According to HSE06, a neutral In vacancy in CaZnIn (space group Pnma, #62) (24-atom supercell, referenced to the pure elements) (remark: doubtful: it includes the strain energy of another functional's geometry) has an energy of formation of 1.59 eV.
At the r2SCAN level, a neutral Ge vacancy (site 3 of 3) in Ti5Pt3Ni2Ge5 (space group C2, #5) (30-atom supercell, referenced to the pure elements) shows an energy of formation of 4.45 eV.
At the HSE06 level, a neutral Ni vacancy (next to 4 Fe, 4 Ni, 2 Pd and 2 Pt) in Fe3Pt4PdNi4 (space group Pm) (24-atom cell, from the pure elements) (remark: doubtful: it includes the strain energy of another functional's geometry) shows an energy of formation of 1.70 eV.
According to PBEsol, a neutral Pd vacancy in VPd2Au2 (space group I4/mmm, #139) (25-atom supercell, referenced to the pure elements) has an energy of formation of 2.15 eV.